{"formula": "copper oxide (Cu2O)", "sg": "No. 96", "case": "(101) slab, d_slab = 10.5 Å", "xc": "r2SCAN+D3(BJ)-ATM", "remark": "doubtful: the cells may differ in a second way, such as a distortion that only some of them made, so their differences needn't come from the stated change", "surface energy [J/m²]": 0.46}
{"formula": "(11-20) ordered Rb0.5K0.5CdAs surface", "sg": "No. 164", "case": "d_slab = 6.8 Å", "xc": "MACE-MPA-0 (machine-learned potential)", "surface energy [J/m²]": 0.41}
{"formula": "MgVCo2 intermetallic", "sg": "No. 123", "case": "(110) slab, d_slab = 4.0 Å", "xc": "r2SCAN+rVV10", "remark": "doubtful: it includes the strain energy of another functional's geometry", "surface energy [J/m²]": 2.17}
{"formula": "(101) scheelite-type YVO4 surface", "case": "d_slab = 13.7 Å", "xc": "GGA-PBEsol", "surface energy [J/m²]": 1.01}
{"formula": "Ti4Mo3 intermetallic", "sg": "No. 166", "case": "(10-11) slab, d_slab = 11.3 Å", "xc": "GGA-PBEsol", "surface energy [J/m²]": 2.40}
{"formula": "(100) Cs2N3Br surface", "sg": "No. 127", "case": "d_slab = 12.5 Å", "xc": "HSE06 hybrid DFT", "surface energy [J/m²]": 0.14}
{"formula": "B2 TiRu", "sg": "Pm-3m", "case": "(110) surface, 8.6 Å film", "xc": "BLYP", "remark": "doubtful: it includes the strain energy of another functional's geometry", "surface energy [J/m²]": 1.92}
{"formula": "MgNiSi", "sg": "Pnma", "case": "(110) surface, 10.1 Å film", "xc": "MS-B86bl", "remark": "doubtful: it includes the strain energy of another functional's geometry", "surface energy [J/m²]": 1.70}